{"formula": "CsRb2MnO4", "sg": "I-42m", "xc": "r²SCAN+U", "first-neighbor distance r(Mn–O) [Å]": 1.70, "first-neighbor distance r(Rb–O) [Å]": 2.74, "first-neighbor distance r(Cs–O) [Å]": 3.18}